Ru3Ba4O10 in Cmce, orthorhombic was studied in r²SCAN, where its mean vibrational wavenumber of the Ba sublattice equals 98 cm-1, its mean vibrational wavenumber of the Ru sublattice equals 254 cm-1 and its mean vibrational wavenumber of the O sublattice equals 379 cm-1.
Within r²SCAN, Sr2AgP2O8 in C2/m, monoclinic is found to have a mean vibrational wavenumber of the Ag sublattice of 152 cm-1, a mean vibrational wavenumber of the Sr sublattice of 128 cm-1, a mean vibrational wavenumber of the P sublattice of 629 cm-1 and a mean vibrational wavenumber of the O sublattice of 485 cm-1.
AuV2O6 in P-1 was studied in r2SCAN+U, where its mean vibrational wavenumber of the Au sublattice equals 116 cm-1, its mean vibrational wavenumber of the V sublattice equals 378 cm-1 and its mean vibrational wavenumber of the O sublattice equals 429 cm-1.
La2MgPtO6 in R-3 was studied in r²SCAN, where its mean vibrational wavenumber of the La sublattice equals 124 cm-1, its mean vibrational wavenumber of the Mg sublattice equals 354 cm-1, its mean vibrational wavenumber of the Pt sublattice equals 202 cm-1 and its mean vibrational wavenumber of the O sublattice equals 407 cm-1.
Within r2SCAN+U, FeGeF6 in P-1, triclinic is found to have a mean vibrational wavenumber of the Fe sublattice of 211 cm-1, a mean vibrational wavenumber of the Ge sublattice of 314 cm-1 and a mean vibrational wavenumber of the F sublattice of 328 cm-1.
Ba2MnGe2O7 in P-421m was studied in r2SCAN+U, where its mean vibrational wavenumber of the Ba sublattice equals 97 cm-1, its mean vibrational wavenumber of the Mn sublattice equals 201 cm-1, its mean vibrational wavenumber of the Ge sublattice equals 292 cm-1 and its mean vibrational wavenumber of the O sublattice equals 421 cm-1.
Ti2PdBa4O10 in Cmce, orthorhombic was studied in r²SCAN, where its mean vibrational wavenumber of the Ba sublattice equals 99 cm-1, its mean vibrational wavenumber of the Pd sublattice equals 261 cm-1, its mean vibrational wavenumber of the Ti sublattice equals 329 cm-1 and its mean vibrational wavenumber of the O sublattice equals 385 cm-1.
Within r2SCAN+rVV10, LiOH·H2O in C2/m, monoclinic is found to have a mean vibrational wavenumber of the Li sublattice of 442 cm-1, a mean vibrational wavenumber of the O sublattice of 378 cm-1 and a mean vibrational wavenumber of the H sublattice of 1657 cm-1.
Ni7Ca3B2 in R-3m, rhombohedral was studied in r²SCAN, where its DOS-weighted average phonon frequency ω_av equals 246 cm-1, its Debye temperature θ_D from the average phonon frequency equals 472 K, its widest phononic band gap equals 189 cm-1, its zero-point energy equals 45.8 meV/atom and its constant-volume specific heat capacity at 298 K equals 0.472 J g⁻¹ K⁻¹.
Within r2SCAN+rVV10, Ba6Te3SeS2 in C2/m is found to have a mean vibrational wavenumber of the Ba sublattice of 84 cm-1, a mean vibrational wavenumber of the Te sublattice of 87 cm-1, a mean vibrational wavenumber of the Se sublattice of 107 cm-1 and a mean vibrational wavenumber of the S sublattice of 161 cm-1.
Within r²SCAN, thenardite (sodium sulfate) is found to have a mean vibrational wavenumber of the Na sublattice of 186 cm-1, a mean vibrational wavenumber of the S sublattice of 683 cm-1 and a mean vibrational wavenumber of the O sublattice of 498 cm-1.
Sr2TbRuO6 in P21/c was studied in r²SCAN, where its mean vibrational wavenumber of the Sr sublattice equals 126 cm-1, its mean vibrational wavenumber of the Tb sublattice equals 150 cm-1, its mean vibrational wavenumber of the Ru sublattice equals 270 cm-1 and its mean vibrational wavenumber of the O sublattice equals 391 cm-1.
BaMn2(PO4)2 in R-3 was studied in r2SCAN+U, where its mean vibrational wavenumber of the Ba sublattice equals 83 cm-1, its mean vibrational wavenumber of the Mn sublattice equals 191 cm-1, its mean vibrational wavenumber of the P sublattice equals 635 cm-1 and its mean vibrational wavenumber of the O sublattice equals 490 cm-1.
D019 Ir3W was studied in r²SCAN, where its mean vibrational wavenumber of the W sublattice equals 156 cm-1 and its mean vibrational wavenumber of the Ir sublattice equals 153 cm-1.
Within r²SCAN, Ru7Ba2O18 in P-1, triclinic is found to have a DOS-weighted average phonon frequency ω_av of 366 cm-1, a Debye temperature θ_D from the average phonon frequency of 703 K, a widest phononic band gap of 44 cm-1, a zero-point energy of 68.1 meV/atom and a constant-volume specific heat capacity at 298 K of 0.401 J g⁻¹ K⁻¹.
Sr6Te3Se2S in C2/m, monoclinic was studied in r2SCAN+rVV10, where its mean vibrational wavenumber of the Sr sublattice equals 112 cm-1, its mean vibrational wavenumber of the Te sublattice equals 96 cm-1, its mean vibrational wavenumber of the Se sublattice equals 118 cm-1 and its mean vibrational wavenumber of the S sublattice equals 176 cm-1.